DFT results

Calculations on an O atom (neighbours Ga at 1.82 Å (which has 4 O), Zn at 1.93 Å (4 O), In at 2.11 Å (4 O); 2.73 Å from the defect) at an O vacancy (charge +1; the missing O was bonded to 1 In and 3 Zn; nearest metals In at 1.8 Å, Zn at 2.2 Å, Zn at 2.4 Å, Zn at 2.5 Å and Ga at 3.5 Å) in a-InGaZnO4 cooled at a rate of 270 × 10¹² K/s with LAK on r2SCAN geometries (remark: a learned potential made the glass; it may ionize in a larger cell; this form is never the stable one in HSE06) yield a s-projected atomic spin population (PAW sphere) of 0.009 electrons and a p-projected spin density integrated over the atomic PAW sphere of 0.051 electrons.